{"compound": "Co₂TiSi₂", "space_group": "I4/mmm", "method": "HSE06", "volume [Å³/atom]": 12.4}
{"compound": "LiLaS₂", "space_group": "P-3m1", "method": "r²SCAN", "volume [Å³/atom]": 23.9}
{"compound": "CaLa2SnO6", "space_group": "R3", "method": "r2SCAN+D3(BJ)", "mean electron mass [m_e]": 0.70}
{"compound": "Ag2O3", "space_group": "Fdd2", "method": "HSE06", "calculated band gap [eV]": 1.95}